formula; symmetry; case; theory; substitution energy [eV]
rhombohedral CuInO3; R3m; substitutional fluorine on the oxygen site (site 3 of 3), 1 out of 21; r2SCAN; -1.40
Ba2CuSi2O7; P-421m; N substituting for O (site 1 of 3), 1 in 28; PBEsol; 4.90